DFT results

GaFe$_{14}$V in Cmmm, #65 was studied in r²SCAN, where its Bader partial charge averaged over V sites equals 0.84 e, its Bader partial charge averaged over Fe sites equals -0.05 e and its Bader partial charge averaged over Ga sites equals -0.21 e. Ag$_{2}$Na$_{2}$Br$_{5}$ in Ima2, #46 was studied in r²SCAN+rVV10, where its Bader partial charge averaged over Na sites equals 0.88 e, its Bader partial charge averaged over Ag sites equals 0.57 e and its Bader partial charge averaged over Br sites equals -0.58 e. Within r²SCAN, Pt$_{2}$NiMo in Pmmm, #47 is found to have a Bader partial charge averaged over Mo sites of 1.02 e, a Bader partial charge averaged over Ni sites of 0.20 e and a Bader partial charge averaged over Pt sites of -0.61 e. Within r²SCAN, CuLa$_{2}$S$_{4}$ in P2$_{1}$/c, #14 is found to have a Bader partial charge averaged over La sites of 1.91 e, a Bader partial charge averaged over Cu sites of 0.45 e and a Bader partial charge averaged over S sites of -1.07 e. Within r²SCAN+rVV10, Cs2LiPbBr5 in Cmc21 is found to have a Bader partial charge averaged over Cs sites of 0.84 e, a Bader partial charge averaged over Li sites of 0.90 e, a Bader partial charge averaged over Pb sites of 1.19 e and a Bader partial charge averaged over Br sites of -0.75 e. Within r²SCAN, pyrochlore cadmium pyrotantalate is found to have a Bader partial charge averaged over Cd sites of 1.36 e, a Bader partial charge averaged over Ta sites of 3.08 e and a Bader partial charge averaged over O sites of -1.27 e. Pt$_{5}$MnGe in P4/mmm, #123 was studied in r²SCAN, where its Bader partial charge averaged over Mn sites equals 1.15 e, its Bader partial charge averaged over Pt sites equals -0.39 e and its Bader partial charge averaged over Ge sites equals 0.80 e. InMg$_{2}$La in P4/mmm, #123 was studied in r²SCAN, where its Bader partial charge averaged over La sites equals 0.97 e, its Bader partial charge averaged over Mg sites equals 0.45 e and its Bader partial charge averaged over In sites equals -1.86 e.